Zr3SnO8 (space group P-43m, #215); DFT (r2SCAN); formation energy: -3.23 eV/atom
kesterite Cu2ZnSiSe4; DFT (r2SCAN) (remark: signs depend on the cell's orientation); r41 Pockels coefficient: 2.00 pm/V; r63 Pockels coefficient: 1.77 pm/V; r51 Pockels coefficient: 1.41 pm/V; r13 Pockels coefficient: 1.15 pm/V
LiN3·H2O (space group P63/mcm); DFT (r2SCAN); distance between the nearest oxygen and hydrogen atoms: 0.98 Å; dNN(N–N): 1.17 Å; distance between the nearest lithium and oxygen atoms: 2.14 Å; distance between the nearest lithium and nitrogen atoms: 2.21 Å
NaEuVO4 (space group Cmcm, #63); DFT (r2SCAN) (remark: has imaginary modes); frequency of the most unstable phonon mode: -26 cm-1
ZnBeSi2N4 (space group I-4, #82); DFT (r2SCAN); energy above hull (E_hull): 51 meV per atom; cohesive energy per atom: 5.35 eV/atom; volumetric mass density: 4.18 g/cc
guanajuatite (Bi2Se3); r2SCAN and r2SCAN+rVV10; static dielectric constant κ: 67.3; vs experiment: Bi2Se3 (R-3m): static permittivity = 113 (in the basal plane)
IrTaO4 (space group I41md, #109); r2SCAN + spin-orbit coupling (remark: The undoped crystal's own electrons and holes change the coefficient by 10 μV/K or more up to 10¹⁸ per cm³ at 900 K, and the second set's often at heavier doping and lower temperature too. Those values hang on the gap, and on giving electrons and holes the same relaxation time. r2SCAN usually makes a gap too narrow. HSE06 gives these bands a gap of 2.34 eV); undoped electrical conductivity over relaxation time along the a axis at 600 K: 5.6e-05 ×10¹⁸ per Ω m s; undoped electrical conductivity over relaxation time along the a axis at 900 K: 0.0054 ×10¹⁸ per Ω m s; intrinsic σ/τ along c at 600 K: 8e-05 ×10¹⁸ per Ω m s; intrinsic σ/τ along c at 900 K: 0.0074 ×10¹⁸ per Ω m s
ordered ZnSn0.5Ge0.5P2 (space group I-4, #82); DFT (r2SCAN); highest LO frequency of the IR-active modes: 381 cm-1